First-principles data

At the r²SCAN+rVV10 level, Ta2N(11-2-1) [P-31m] with a NiB(010) [Cmcm] overlayer shows a work of separation of 3.78 J/m², a shortest distance across of 2.07 Å and a contact potential of 0.904 eV.

At the r²SCAN+rVV10 level, P63/mmc Be(0001) on I4/mmm Ca4As2O(101) (remark: this method failed a lab check: work of separation) shows a work of separation of 1.38 J/m².

According to r²SCAN+rVV10 with HSE06 band edges, a TaS2 contact to 1L-Bi2Te3 (remark: this method failed a lab check: a barrier's change between two contacts, against spectra) has a hole barrier of 0.152 eV.

At the r²SCAN+rVV10 level, LiNbO3(11-20) [R3c] with a LaCuO2(11-20) [R-3m] overlayer shows a work of separation of 1.02 J/m², a shortest distance across of 1.98 Å and an interface dipole of -1.94 eV.

At the r²SCAN+rVV10 level, HfO2(−111) (baddeleyite type) covered by Pd(111) (remark: this method failed a lab check: a work of adhesion's change between two substrates) shows a work of separation of 1.30 J/m², a work of adhesion (at most twice the metal's surface energy) of 1.30 J/m² and a contact angle of 108 degrees.

At the r²SCAN+rVV10 level, K2PtS2(011) [Immm] with a NaYS2(10-14) [R-3m] overlayer shows a work of separation of 0.393 J/m², a shortest distance across of 3.05 Å and an interface dipole of 0.882 eV.

At the r²SCAN+rVV10 with HSE06 band edges level, Cmcm ZrSi2(010) on Pnma CaZrO3(010) (remark: this method failed a lab check: a barrier's change between two metals on one substrate) shows an electron barrier of 1.43 eV and a hole barrier of 4.20 eV.

At the r²SCAN+rVV10 level, InP(110) [F-43m] with a Sm2O2Te(103) [I4/mmm] overlayer shows a work of separation of 0.743 J/m², a shortest distance across of 2.28 Å and an interface dipole of -1.16 eV.